{"compound": "rutile GeO₂", "space_group": "P4₂/mnm", "system": "chromium-on-germanium substitution, charge -1, spin 3/2, about D2h symmetry, nucleus: Ge with 6 O at 1.86 to 1.94 Å, 3.41 Å from the atom with the most spin, mean of 4 alike", "method": "DD-PBE0 on HSE06 geometries", "quadrupole coupling eQVzz/h of ⁷³Ge [MHz]": 12.1, "net spin on the atom (in its Voronoi cell) [electrons]": 0.002}